Computed values

Calculations on a Cl–Sc defect pair (Cl(C)–Sc(Si)) in 4H-SiC [P6_3mc, No. 186] (4H polytype, charge +1, spin 1/2, on the quasi-cubic site of C and the quasi-cubic site of Si, about Cs symmetry, nucleus: C with 4 Si at 1.87 to 1.89 Å, 4.37 Å from the atom with the most spin, mean of 2 alike) with PBEsol on HSE06 geometries yield an isotropic ¹³C hyperfine coupling a of 38.0 MHz, an axial ¹³C hyperfine coupling b (A∥ = a + 2b) of 1.03 MHz and a net spin on the atom (in its Voronoi cell) of 0.015 electrons.